{"compound": "YLaK2O4", "space_group": "P2/m, monoclinic", "system": "[010]–[001] shear strain: +2.25%", "method": "DD-RSH-CAM", "calculated direct gap Eg,dir [eV]": 6.849}
{"compound": "Ge2BiInTe5", "space_group": "Cm, monoclinic", "method": "rSCAN", "calculated direct gap Eg,dir [eV]": 0.597}
{"compound": "KSnH", "space_group": "Ama2", "system": "-2% biaxial strain in the (001) plane", "method": "N12-SX", "calculated direct gap Eg,dir [eV]": 0.920}
{"compound": "RuNbAs", "space_group": "F-43m, cubic", "method": "r²SCAN", "calculated direct gap Eg,dir [eV]": 1.923}